DFT results

Formula, Symmetry, Case, Method, Remark, Average electron effective mass [m0]
monoclinic AlGaSSe2, "Cm, no. 8", "ordering with Cm symmetry, 57% of pairs unlike", PBEsol, -, 0.18
Mg4ZnSSe4, P1, -3% uniaxial strain along [001], r²SCAN, -, 0.21
orthorhombic Sc2TaN3O, "Immm, no. 71", -, HSE06, -, 0.25
monoclinic ordered CaAl1.5Ga0.5Se4, "Pm, no. 6", -, r²SCAN, doubtful, 0.63
tetragonal LiAgGa2Se4, "I-4, no. 82", -, r²SCAN, -, 0.18
orthorhombic carbon disulfide (CS2), "Cmce, no. 64", at p = 4 GPa, rVV10, doubtful, 0.54
tetragonal ordered PbHf0.5Zr0.5O3, "P4/mmm, no. 123", lattice fixed to that of Pb2HfTiO6, MGGAC, -, 0.26
trigonal hafnium molybdate (HfMo2O8), "P-3m1, no. 164", -, rev-vdW-DF2, -, 0.89
NiAs-type MgTe, P63/mmc, -0.5% uniaxial strain along [1-100], PBEsol, -, 0.28
monoclinic Mg2TeO5, "C2/c, no. 15", -, PBEsol, -, 0.41
trigonal BaB2O3F2, "P31m, no. 157", -, SCAN+rVV10, -, 1.37
B3 beryllium telluride, -, uniaxially strained by -2.4% along [110], GAM, -, 0.41
triclinic C20H20S2, "P-1, no. 2", at p = 2 GPa, r2SCAN+D3(BJ), doubtful: two programs disagree under rVV10, 2.27
tetragonal AgCd2AlSe4, "I-42m, no. 121", -, r²SCAN, -, 0.13
Ba3As2Sb, P-62m, -, rMS-RPBEl, -, 0.28
chalcopyrite copper gallium telluride, -, -, GLLB-SC, -, 0.07